Simulation summary

Hf4SnSe6Te4 in P3m1 by rev-vdW-DF2 => V/N 27.4 Å3/atom